First-principles data

Q: What does r²SCAN+U+rVV10 give for KTiVBr6 (space group C2/c)?
A: The volume magnetization μ0M is 0.17 T.

Q: What does r2SCAN give for tetragonal Y2VZnN (space group P4/mmm)?
A: The volume magnetization μ0M is 0.28 T and the electron spin polarisation at εF is -26 %.

Task: estimate the r2SCAN result for rhombohedral Y3Co2Al7 (space group R-3m).
Answer: volume magnetization μ0M 0.13 T and electron spin polarisation at εF -24 %

Task: estimate the r2SCAN result for cubic PdPt7 (space group Fm-3m).
Answer: volume magnetization μ0M 0.15 T and electron spin polarisation at εF 0.0 %

Task: estimate the r²SCAN+U+rVV10 result for triclinic C12H16I3KMnO15 (space group P1).
Answer: volume magnetization μ0M 0.10 T

Q: What does r2SCAN give for cubic Np2N3 (space group Ia-3)?
A: The volume magnetization μ0M is 0.76 T and the electron spin polarisation at εF is 100 %.

Q: What does r²SCAN+U+rVV10 give for monoclinic HgMn5Br12 (space group C2/m)?
A: The volume magnetization μ0M is 0.12 T.

Q: What does r²SCAN+U give for trigonal FrCe(SO4)2 (space group P-3)?
A: The volume magnetization μ0M is 0.050 T.

Q: What does r²SCAN+U give for triclinic Ag7CoF12 (space group P-1)?
A: The volume magnetization μ0M is 0.084 T.

Task: estimate the r2SCAN result for tetragonal NiRh5Ga4 (space group P4/mmm).
Answer: volume magnetization μ0M 0.15 T and electron spin polarisation at εF -49 %

Q: What does r2SCAN give for tetragonal Zr5Co4Ru (space group P4/mmm)?
A: The volume magnetization μ0M is 0.28 T and the electron spin polarisation at εF is 55 %.

Q: What does r²SCAN+rVV10 give for triclinic KNaMnSe3 (space group P-1)?
A: The volume magnetization μ0M is 0.23 T and the electron spin polarisation at εF is 100 %.

Task: estimate the r²SCAN+U+rVV10 result for rhombohedral NaAg2CrBr6 (space group R3).
Answer: volume magnetization μ0M 0.13 T

Task: estimate the r2SCAN result for rhombohedral La2ZnRuO6 (space group R-3).
Answer: volume magnetization μ0M 0.19 T

Task: estimate the r2SCAN result for rhombohedral CePd3Ga8 (space group R-3m).
Answer: volume magnetization μ0M 0.058 T and electron spin polarisation at εF 18 %

Task: estimate the r2SCAN result for orthorhombic La3PdZn3 (space group Imm2).
Answer: volume magnetization μ0M 0.013 T and electron spin polarisation at εF 6 %

Q: What does r2SCAN give for tetragonal MoNi15Al4 (space group P4/mmm)?
A: The volume magnetization μ0M is 0.11 T and the electron spin polarisation at εF is -47 %.

Task: estimate the r2SCAN result for trigonal ScNi8In3 (space group P3m1).
Answer: volume magnetization μ0M 0.12 T and electron spin polarisation at εF -36 %

Task: estimate the r²SCAN+U result for trigonal LaAlNpO6 (space group P-31c).
Answer: volume magnetization μ0M 0.093 T

Task: estimate the r²SCAN+U result for trigonal Rb3Pb2MnF9 (space group P-3m1).
Answer: volume magnetization μ0M 0.20 T

Q: What does r2SCAN give for tetragonal EuOF (space group P4/nmm)?
A: The volume magnetization μ0M is 1.64 T.

Task: estimate the r2SCAN result for orthorhombic La5Au2C2 (space group Pbam).
Answer: volume magnetization μ0M 0.040 T and electron spin polarisation at εF 1 %

Q: What does r²SCAN+U give for CaMn(SeO4)2 (space group R-3)?
A: The volume magnetization μ0M is 0.39 T.

Q: What does r2SCAN give for Sr2Am(PO4)2 (space group R-3m)?
A: The volume magnetization μ0M is 0.49 T.